Calculated properties

[binary-encounter-Bethe (BEB) theory on Hartree-Fock orbitals with an ωB97M-V threshold] gaseous CoH(chd), name: (1,3-cyclohexadiene)hydridocobalt (remark: not checked against measurements; Hartree-Fock's electronic state may differ from DFT's): total EI cross section (50 eV) = 15.2 Å², total EI cross section (70 eV) = 16.4 Å², total EI cross section (100 eV) = 16.2 Å², total EI cross section (200 eV) = 13.4 Å², total EI cross section (500 eV) = 8.17 Å², total EI cross section (1000 eV) = 5.06 Å²